Calculated properties

Compound & Space group & System & Method & Frequency below which heat is carried (50%) [cm-1] & Frequency below which heat is carried (90%) [cm-1] \\
\hline
monoclinic Lu2O3 & C2/m & at 600 K & DFT (r2SCAN) & 53 & 185 \\
YB₁₂ & Fm3̄m, No. 225 & at 300 kelvin & DFT (r2SCAN) & 143 & 462 \\